Formula, Theory, Remark, Result
YOF(0001)–Al(001) interface, r2SCAN+rVV10, this method failed a lab check: a work of adhesion's change between two substrates, reversible work per unit area to separate the interface into two free surfaces 0.33 J m⁻²; work of adhesion (limited to the metal's work of cohesion) 0.33 J m⁻²; contact angle (CA) 137 deg
MgF2(110) (P42/mnm) with a Ba2ZnAs2(110) (Ibam) overlayer, r2SCAN+rVV10, -, work per unit area to separate the interface into two free surfaces 0.34 J m⁻²; shortest film–substrate distance 2.65 angstrom; interface dipole potential step ΔV -0.78 eV